{"formula": "wurtzite AlN", "sg": "P63mc", "case": "Ge on Al's site next to Mg on Al's site, charge -1, spin 1/2, about C1 symmetry, nucleus: N with 3 Al at 1.87 to 1.89 Å and 1 Ge at 1.99 Å, 1.99 Å from the atom with the most spin", "xc": "r²SCAN on HSE06 geometries", "remark": "this charge is never the stable one; in a test radical the isotropic part was over 25% off the all-electron value", "¹⁴N Fermi contact hyperfine constant [MHz]": 80.2, "¹⁴N anisotropic hyperfine constant b (A∥ = a + 2b) [MHz]": 6.49}